Calculated properties

1. amorphous-phase InGaZnO$_{4}$, O atom (bonded to 3 In and 1 Ga; 3.40 Å from the defect) at an O vacancy (charge 0; the missing O was bonded to 1 In, 1 Ga and 1 Zn; nearest metals In at 1.8 Å, Zn at 1.9 Å, Ga at 2.3 Å, In at 2.9 Å and In at 3.5 Å): r2SCAN meta-GGA (remark: not checked against measurements; a learned potential made the glass; with the core hole its sign may differ) initial-state O 1s binding-energy shift (relative to its element's mean in the defect-free film) 0.19 eV, initial-state O 1s binding-energy shift (relative to the same atom without the defect) 0.18 eV